{"compound": "Ti2SnO6", "space_group": "P-31m", "method": "r2SCAN", "κ_L along a at 300 K (BTE, r2SCAN) [W/m-K]": 8.29, "b-axis lattice thermal conductivity at 300 K from the Boltzmann transport equation with r2SCAN [W/m-K]": 8.29, "lattice contribution to the c-axis thermal conductivity at 300 K from Boltzmann transport theory at the r2SCAN level [W/m-K]": 7.93, "mean free path above which phonons carry half of the heat at 300 K (Boltzmann transport, r²SCAN) [nm]": 74.2, "average lattice thermal conductivity κ_L at 300 K without isotope scattering (Boltzmann transport equation, r2SCAN) [W/m-K]": 8.23, "Γ_4ph/Γ_total of heat-carrying phonons at 300 K (r2SCAN, BTE) [%]": 12.3}
{"compound": "1T-tantalum(IV) selenide", "method": "r²SCAN, for the best-conducting or the mean polarisation", "remark": "above a zero of ε1 at 2.46 eV that is too damped to count", "lowest plasmon energy (best-conducting or mean polarization) [eV]": 21.12}
{"compound": "FeAlGe", "space_group": "I4mm, #107", "system": "(103) surface plane", "method": "r2SCAN", "surface energy γ [J m-2]": 1.33}
{"compound": "W₃NiZn₂C", "space_group": "Fd3̄m, #227", "method": "r2SCAN", "net magnetization [μB per atom]": 0.00}
{"compound": "LiTaIrGa", "space_group": "F4̄3m, #216", "method": "r²SCAN+rVV10", "V/N [Å3/atom]": 14.2}
{"compound": "Ta₂SiO₆", "space_group": "P4₂/mnm, #136", "method": "DD-r²SCANH with spin-orbit coupling", "offset of the lowest direct gap above the band gap computed with DD-r²SCANH [eV]": 0.21}
{"compound": "Ge3Te4", "space_group": "R-3m", "method": "rev-vdW-DF2", "V/N [Å3/atom]": 27.6}
{"compound": "1T-moly disulfide", "method": "r²SCAN+rVV10", "net magnetization [μB per atom]": 0.00}
{"compound": "Sr₃ON₄", "space_group": "I4/mmm, #139", "method": "r²SCAN+rVV10", "shear modulus [GPa]": 37, "tensile modulus [GPa]": 96}
{"compound": "TiV₃O₈", "space_group": "P1, #1", "method": "r²SCAN+U", "phonon mean free path at 50% cumulative lattice thermal conductivity at 300 K (BTE, r2SCAN+U) [nm]": 37.8, "4-phonon to total scattering rate ratio τ_4ph⁻¹/τ_tot⁻¹ for heat-carrying modes (phonon BTE, r2SCAN+U, 300 K) [%]": 3.9}
{"compound": "ScZrN2", "space_group": "R-3m", "method": "PBEsol", "ρ(300 K) for 8 nm × 8 nm wire [micro-ohm cm]": 24.4}
{"compound": "MgCdZn₂Te₄", "space_group": "I4̄2m, #121", "method": "r²SCAN+rVV10", "V/N [Å3/atom]": 31.2}
{"compound": "HfSn₂O₆", "space_group": "P4₂/mnm, #136", "system": "temperature: 300", "method": "HSE06", "lattice contribution to the thermal conductivity at 300 K, maximum over all directions (Boltzmann transport, HSE06) [W/m-K]": 28.56, "directionally averaged lattice thermal conductivity κ_L of the isotopically pure crystal at 300 K from the HSE06 phonon BTE [W/m-K]": 26.12, "four-phonon scattering fraction for heat-carrying phonons at 300 K (BTE, HSE06) [%]": 3.3, "MFP below which phonons contribute 50% of κ_lat at 300 K (HSE06, BTE) [nm]": 104.0, "κ_ph(300 K) along a from HSE06 Boltzmann transport calculations [W/m-K]": 23.83, "κ_L along b at 300 K (BTE, HSE06) [W/m-K]": 23.83}
{"compound": "Ti5O", "space_group": "Immm", "method": "r2SCAN", "V/N [Å3/atom]": 14.9}
{"compound": "rock-salt TiN", "space_group": "Fm-3m", "system": "spin-orbit: if heavy", "experiment": "superconducting temperature 4.86 K", "method": "isotropic Eliashberg theory in r²SCAN", "T_c (isotropic Migdal–Eliashberg) [K]": 11.6}
{"compound": "InO (indium(II) oxide)", "space_group": "I4/mmm, #139", "method": "r²SCAN+rVV10", "bulk elastic modulus [GPa]": 99}